Mn₃MoS₆(-213) surface (P-1) | PET-MAD, on structures that it relaxed and DFT didn't (remark: on (−213), next to Mo and S) | barrier to splitting gaseous H2 by a learned potential, which relaxed the structures 0.517 eV | barrier to splitting adsorbed H2 by a learned potential, which relaxed the structures 0.86 eV | transition-state energy for splitting H2 by a learned potential, which relaxed the structures 0.52 eV | energy of H2's fragments side by side by a learned potential, which relaxed the structures 0.08 eV